Calculated properties

Task: estimate the PET-MAD-S 1.6 (machine-learned potential) result for Ga3BNAs3 in Cm.
Answer: K0 84 GPa